Calculated properties

formula  space group  method  result
AgScSnS3  Pnma, no. 62  r²SCAN  field gradient Vzz (Sn) -9.27 ×10²¹ V/m²; field gradient's asymmetry (Sn) 0.28
CaLaNS  R3m, no. 160  r2SCAN shifted to the HSE06 gap  refractive index at long wavelengths 2.41; electronic permittivity 5.83; refractive index at 589 nm 2.57; birefringence at long wavelengths 0.071; birefringence at 589 nm 0.090; Abbe number 11
Pd2As2O7  C2/c  r²SCAN  elastic constant (C11) 148 GPa; elastic constant (C12) 37.0 GPa; elastic constant (C13) 44.4 GPa; elastic constant (C22) 53.4 GPa; elastic constant (C23) 52.6 GPa; elastic constant (C33) 77.5 GPa
Y3AuN  Pm-3m, no. 221  r²SCAN  interband ε2 (3 eV) 8.3; interband ε2 (5 eV) 6.1